{"formula": "β-Si3N4(0001) with 6.0 NH2 and 6.0 NH per nm²", "case": "etch step (*N)2(*NH)SiF + HF(g) + H2O(g) → (*N)2SiF2···*NH2 + H2O(g) (HF adding across the Si-N back bond (to *NH), with H2O as the proton's relay; biaxially strained by +4%), 1.62 nm² cell", "xc": "HSE06-D3(BJ)//r2SCAN+rVV10 with a ωB97M-V cluster correction", "remark": "not checked against measurements", "co-adsorption energy of both molecules before reaction (negative if bound) [eV]": -1.30}